Calculated properties

formula, symmetry, system, experiment, theory, remark, magnetic moment [μB/atom]
PrTeCl, P4/nmm, -, -, HSE06, -, 0.7
Ce2GeCl2, P-3m1, -, -, r2SCAN+D3(BJ), -, 0.4
PuAl2, Fd-3m, -, -, PBEsol+SOC, not the ground state, 1.7
IrCo5, P-62m, +2.4% shear strain between [1-100] and [0001], -, HSE06, doubtful: the cell isn't fully relaxed, 1.8
MoCrPt6, P4/mmm, "(100)-plane biaxial strain: +3%, cell clamped out of plane", -, r2SCAN, -, 0.6
cubic Sr2NiWO6, -, -, -, MS2, -, 0.2
RuPt2AgIr4, R-3m, at the lattice parameters of RuPt2AgCu4, -, GAM, -, 0.5
FeGe2, I4/mcm, -, -, LDA, -, 0.3
Cr3FeS4, I-42m, -, -, HISS, -, 1.8
Sr3RuFe2O9, P4/mmm, -, -, HSE06, -, 0.8
UO2Br, Cmcm, +2.4% axial strain along [100] at fixed cross-section, -, LDA+U+SOC, -, 0.0
La4Ni3PtO10, P-1, "-3% biaxial strain in the (001) plane, other dimensions held", -, HSEsol, -, 0.2
YRu3AlSb, P-6m2, -, -, HSE06, -, 0.2
PtPdNi3, Imm2, -, -, mBEEF, -, 0.6
V2Sn2S5Se3, Pm, -, -, r2SCAN+D3(BJ), -, 0.2
MnFeCoNi, R3m, +4.5% biaxial strain in the (0001) plane, "unstrained MnFeCoNi (fcc, Fm-3m): saturation moment per atom = 0.19 μB (as-cast, not at 0 K)", PBEsol, -, 1.0
RhCo5Ni4, P3m1, (0001) plane strained biaxially by -2.25%, -, MS-PBEl, -, 1.2
Pd3Co2, Cmmm, parallel (FM) spin order, -, r2SCAN, -, 1.0
ZrRuCo4, F-43m, "(001)-plane biaxial strain: +2%, cell clamped out of plane", -, r2SCAN, -, 1.3
TiVF6, I4/mmm, at the lattice parameters of ZrVF6, -, PBEsol, -, 0.0
hexagonal FeGe, P6/mmm, +2.4% uniaxial strain along [11-20], "unstrained FeGe (B20, P213): saturation moment per atom = 0.5 μB (bulk, field-saturated helimagnet)", rMS-RPBEl, -, 0.7
PdNiF6, R-3, parallel (FM) spin order, "PdNiF6 (LiSbF6 type, R-3): saturation moment per atom = 0.177 μB (4.2 K, magnetization vs 1/H)", r2SCAN, -, 0.2
Mn3N, P6_322, -, -, HSE06, -, 2.2
Sr2HfMoO6, Fm-3m, at the lattice parameters of Ba2HfMoO6, -, r2SCAN+rVV10, "doubtful: the cells may be in different spin or electronic states, so their differences needn't come from the stated change", 0.2
CuAlF5, Immm, -, -, optB88-vdW, -, 0.1
Mn3Fe3PtCo, P4mm, (001) plane strained biaxially by +0.75%, -, BEEF-vdW, doubtful, 0.7
TiTaCo3Ir, R3m, -, -, WC, -, 0.1
Fe2Co7, P-31m, -, -, PBEsol+SOC, -, 1.8
YNi2O6, P-31m, -, -, PBEsol, -, 0.1
CoNi2Cd, P4/mmm, -, -, PBEsol+SOC, -, 0.7
Pb2FeBiO6, Fm-3m, -, -, LDA+U, -, 0.5
VSn2O6, P42/mnm, -, -, LAK, not the ground state, 0.1